Simulation summary

r2SCAN+rVV10 predicts that thallium manganese indium selenide (Tl2Mn2InSe6) (space group No. 12) has an electrons per atom (filled shells, Tl 6s) of 1.8, a band centre from the Fermi level (filled shells, Tl 6s) of -5.02 eV, an electrons per atom (filled shells, Tl 6p) of 1.1, an electrons per atom (filled shells, Mn 3d) of 5.3, a band centre from the Fermi level (filled shells, Mn 3d) of -3.55 eV and an electrons per atom (filled shells, In 5s) of 1.0.